Simulation summary

At the HSE06 ΔSCF on r²SCAN+rVV10 geometries level, a surface Hf atom (bonded to 5 O and F, and to O of the adsorbate; 3.3 Å below the adsorbate-free surface's top heavy atom) beside intact adsorbed acetylacetone (enol) on amorphous HfO2 with 6.7 F per nm² (coverage 0.84 per nm²) (remark: its lab check passed, but had no case like this; one small patch, and a learned potential made the glass; the surface is metastable, as it has a lower form; less sure for a transition metal in a compound) shows a hafnium 4f7/2 core-electron binding energy shift (ΔCEBE) from the same level in the substrate of 0.71 eV.